Computed values

Ba3Pt7Sn2 (R-3m) / r²SCAN / electric field gradient V_zz at Sn -12.5 ×10²¹ V/m² / EFG asymmetry parameter η at the Sn site 0.00